Mg1 O2 Zn1 [R3m] (ε_biax = +1.2% in the (0001) plane) was studied in r2SCAN+D3(BJ)-ATM, where its strain energy per atom equals 2.796 meV per atom and its mean in-plane normal stress in the tension-positive convention equals 3.151 GPa.

Within PET-MAD-S 1.6 (machine-learned potential), CdZnW2O8 [P2] (+0.8% biaxial strain in the (100) plane) is found to have a strain energy per atom of 0.935 meV per atom and a mean in-plane normal stress in the tension-positive convention of 1.574 GPa.